Simulation summary

## bare Pt(111), reaction C6H15O3Si* + H2 → Si(nPr)(OMe)3 + H* at a full inhibitor layer of trimethoxy(propyl)silane (bound by Si(nPr)(OMe)3 → SiC6H15O3* + ½ H2; 1.8 per nm²), 1.67 nm² cell
rev-vdW-DF2//r²SCAN+rVV10 results
remark: r2SCAN+rVV10 missed its lab check on layers' densities and losses
ΔE_rxn (separated reactants → adsorbed products): -0.76 eV
overall energy change of reaction from isolated reactants to isolated products: 0.29 eV
ΔE_des (gaseous product): 1.05 eV

## amorphous HfO2 film surface with an areal OH density of 6.7/nm², reaction O-[C3H7Cl2Si]* + HfCl4 → O-HfCl3* + [C3H7Cl2Si]Cl* at a full inhibitor layer of trichloro(propyl)silane (bound by Si(nPr)Cl3 + H* → SiC3H7Cl2* + HCl; 2.5 per nm²), less one molecule per cell,, in-plane cell area 1.19 nm²
HSE06-D3(BJ)//r²SCAN+rVV10 results
remark: not checked against measurements; one patch of a glass that a learned potential made
ΔE_rxn (separated reactants → adsorbed products): -0.75 eV

## Si(110) covered by a monolayer of hydrogen (one atom bound to each uppermost Si), reaction Si-H* + RuCp2 → Si-Ru(C5H5)* + CpH (RuCp2 = bis(cyclopentadienyl)ruthenium), in-plane cell area 1.25 nm²
HSE06-D3(BJ)//r²SCAN+rVV10 results
remark: not checked against measurements; other bonds change too
overall energy change of reaction from isolated reactants to isolated products: 1.04 eV

## wurtzite CoO(0001) with 5.7 bridging OH per nm² (a model of cobalt's native oxide), reaction Ru(acac)2(CO)2 → Ru(acac)(CO)2* + acac* (Ru(acac)2(CO)2 = bis(acetylacetonato)dicarbonylruthenium), 1.40 nm² cell
optB88-vdW//r²SCAN+rVV10 results
remark: not checked against measurements; this method nearly closes the oxide's gap
ΔE_rxn (separated reactants → adsorbed products, surface annealed): -1.42 eV

## amorphous SiO2 film surface with an areal OH density of 4.1/nm², reaction O-[C3H9Si]* + NiCp2 → O-Ni(C5H5)* + [C3H9Si]C5H5 (NiCp2 = bis(cyclopentadienyl)nickel) at a full inhibitor layer of (dimethylamino)trimethylsilane (bound by SiMe3(NMe2) + H* → SiC3H9* + C2H7N; 2.8 per nm²), less one molecule per cell,, in-plane cell area 1.45 nm²
HSE06-D3(BJ)//r²SCAN+rVV10 results
remark: not checked against measurements; includes a rearrangement of the surface; one patch of a glass that a learned potential made; the slab has a lower form
overall energy change of reaction from isolated reactants to isolated products: 1.80 eV

## bare W(110), reaction Hf(NMe2)4 → Hf(NMe2)3* + NMe2* (Hf(NMe2)4 = tetrakis(dimethylamido)hafnium) at a full inhibitor layer of (3-aminopropyl)triethoxysilane (bound by APTES → SiC7H18NO2* + C2H5O*; 1.3 per nm²), 1.48 nm² cell
optB88-vdW//r²SCAN+rVV10 results
remark: not checked against measurements; a product has no bond to the surface, and might desorb; the reference layer relaxed to a lower form
ΔE_rxn (separated reactants → adsorbed products): 0.69 eV

## bare (100) face of TiN, reaction [C7H6O]* + Ru(tmm)(CO)3 → [C7H6O]Ru(tmm)(CO)2* + CO (Ru(tmm)(CO)3 = tricarbonyl(trimethylenemethane)ruthenium) at a full inhibitor layer of benzaldehyde (bound by benzaldehyde → benzaldehyde*; 2.2 per nm²), in-plane cell area 1.78 nm²
rev-vdW-DF2//r²SCAN+rVV10 results
remark: not checked against measurements; its electronic state is in doubt; other bonds change too
ΔE_rxn (separated reactants → adsorbed products): 0.84 eV
overall energy change of reaction from isolated reactants to isolated products: 0.96 eV

## clean (110) surface of molybdenum, reaction C6H5* + H2 → C6H6 + H* at a full inhibitor layer of C6H6 (bound by C6H6 → C6H5* + ½ H2; 2.6 per nm²), in-plane cell area 1.54 nm²
RPBE//r²SCAN+rVV10 results
remark: r2SCAN+rVV10 missed its lab check on layers' densities and losses
ΔE_rxn (separated reactants → adsorbed products): -0.74 eV
overall energy change of reaction from isolated reactants to isolated products: -0.60 eV
reaction energy including product desorption, relative to the separated reactants, with the surface annealed: -0.73 eV
ΔE_des (gaseous product): 0.14 eV

## clean (111) surface of copper, reaction Ru(chd)(CO)3 → Ru(CO)3* + chd* (Ru(chd)(CO)3 = tricarbonyl(1,3-cyclohexadiene)ruthenium) at a full inhibitor layer of acetylacetone (enol) (bound by Hacac → C5H7O2* + ½ H2; 2.7 per nm²), less one molecule per cell,, in-plane cell area 1.48 nm²
optB88-vdW//r²SCAN+rVV10 results
remark: not checked against measurements; the inhibitors move aside, over an unknown barrier
ΔE_rxn (separated reactants → adsorbed products): -0.96 eV

## amorphous Ta2O5 film surface with an areal OH density of 4.7/nm², reaction Mo(MeCp)(CO)2(NO) → Mo(MeCp)(CO)(NO)* + CO (Mo(MeCp)(CO)2(NO) = dicarbonyl(methylcyclopentadienyl)(nitrosyl)molybdenum), in-plane cell area 1.27 nm²
rev-vdW-DF2//r²SCAN+rVV10 results
remark: not checked against measurements; one patch of a glass that a learned potential made; other bonds change too; the slab has a lower form
ΔE_rxn (separated reactants → adsorbed products): 0.12 eV
overall energy change of reaction from isolated reactants to isolated products: 0.31 eV
ΔE_des (gaseous product): 0.19 eV

## Ru(0001) with O adatoms occupying 25% of the hcp hollow sites in a (2×2) array, reaction Hf(OtBu)4 → C16H35HfO4* + H* (by C-H scission, on the surface's metal atoms; Hf(OtBu)4 = tetrakis(tert-butoxo)hafnium), in-plane cell area 1.76 nm²
rev-vdW-DF2//r²SCAN+rVV10 results
remark: not checked against measurements; other bonds change too
ΔE_rxn (separated reactants → adsorbed products, surface annealed): -1.48 eV

## hydroxylated monoclinic ZrO2(-111), with 4.5 bridging OH per nm², carrying the product of O-H* + MoO2(acac)2 → O-MoO2(acac)* + Hacac, reaction MoO2(acac)* + H2 → (MoO2(acac)·H2)* (with its H-H bond parted), in-plane cell area 1.33 nm²
HSE06-D3(BJ)//r²SCAN+rVV10 results
remark: not checked against measurements; its electronic state is in doubt
ΔE_rxn (separated reactants → adsorbed products): -0.52 eV

## Si0.5Ge0.5(100) surface with each dimer's Si bearing OH and its Ge bearing H, on alternate sides of the dimer row, reaction O-H* + Ru(tmm)(CO)3 → O-Ru(CO)3(tmm·H)* (Ru(tmm)(CO)3 = tricarbonyl(trimethylenemethane)ruthenium), in-plane cell area 1.22 nm²
rev-vdW-DF2//r²SCAN+rVV10 results
remark: not checked against measurements; one random arrangement of the alloy
ΔE_rxn (separated reactants → adsorbed products): -0.55 eV

## NiSi(010) without adsorbates, in the Pnma convention that takes b as the shortest axis, reaction MoCl5 → MoCl4* + Cl* at a full inhibitor layer of butanethiol (bound by BuSH → C4H9S* + H*; 4.4 per nm²), less one molecule per cell,, in-plane cell area 1.13 nm²
optB88-vdW//r²SCAN+rVV10 results
remark: not checked against measurements; the reference layer relaxed to a lower form; the slab has a lower form
ΔE_rxn (separated reactants → adsorbed products): -1.62 eV

## wurtzite ZnO(0001) surface hydroxylated with 5.6 OH/nm² at bridging sites, reaction HfCl4 → HfCl3* + Cl* at a full inhibitor layer of butanethiol (bound by BuSH + OH* → C4H9S* + H2O; 5.5 per nm²), less one molecule per cell,, in-plane cell area 1.44 nm²
HSE06-D3(BJ)//r²SCAN+rVV10 results
remark: not checked against measurements; in the adsorbed product the ligand only bridges to the surface; other bonds change too; the polar slab has an unscreened field
ΔE_rxn (separated reactants → adsorbed products): -1.62 eV

## amorphous MoO3 with 4.1 OH per nm² (a model of molybdenum's native oxide) on which MoOF4 has reacted with a surface O-H* to give O-MoOF3* and HF, reaction MoOF3* + H2 → MoHF3(OH)*, in-plane cell area 1.46 nm²
HSE06-D3(BJ)//r²SCAN+rVV10 results
remark: not checked against measurements; one patch of a glass that a learned potential made; the precursor's own reaction is doubtful
ΔE_rxn (separated reactants → adsorbed products): 1.02 eV